(100) As1 Ga1 Mg1 surface [C2, no. 5], t_film = 11.1 Å | HSE12s | ionization potential 4.58 eV
Bi4 Ge1 Sn1 Te8, Sb substitutional on Bi (site 1 of 2) in a sheet, 12.5% Sb substitution | HSE06 | ionization potential 5.18 eV
cubic BaF2 [Fm-3m], (110) surface, 6.5 Å film | r2SCAN+rVV10 | ionization potential 6.53 eV
K3NbO2S2 [Fmm2], (110) surface, 17.2 Å film | MS-PBEl | ionization potential 5.27 eV
LiSnBr3 [R3c], (11-20) surface, 14.4 Å film | PBEsol | ionization potential 6.34 eV
Ca2Hf3O8 [C2/m], (100) surface, 5.2 Å film | PBEsol | ionization potential 4.33 eV
(110) Mg2 S1 Se1 surface [I-42d, no. 122], t_film = 6.1 Å | PBEsol | ionization potential 6.00 eV
tribarium tungstate (Ba3WO6) [C2/m, no. 12], (010) slab, t_film = 6.1 Å | PBEsol | ionization potential 4.37 eV
Mo1 S4 Te2 W2, neutral antisite Te on the S sublattice (site 4 of 4) in a sheet, 27 atoms/cell | PBEsol (remark: doubtful) | ionization potential 4.85 eV
gallium monoarsenide (GaAs) [P42/mnm, no. 136], (100) slab, t_film = 13.8 Å | PBEsol | ionization potential 5.04 eV; vs lab value: GaAs (F-43m): ionisation energy = 5.29 eV ((100) face, c(4x4) reconstructed surface)
MgBeCd2Te4 [Cm], (010) surface, 11.0 Å film | MS1 | ionization potential 5.48 eV
Ta2SnO6 [C2/m], (110) surface, 7.1 Å film | PBEsol | ionization potential 5.73 eV
(11-20) C1 S1 Sc1 Y1 surface [P63mc, no. 186], t_film = 3.5 Å | r2SCAN | ionization potential 3.72 eV
(010) Bi5 Sb7 surface [Cm, no. 8], t_film = 6.6 Å | BEEF-vdW | ionization potential 4.73 eV
Bi5 Sb1 Se3 Te6 [Cm, no. 8], 2D slab, 2L | LDA (remark: doubtful) | ionization potential 5.33 eV
(100) orthorhombic beryllium silicon nitride surface, t_film = 10.0 Å | r2SCAN | ionization potential 5.90 eV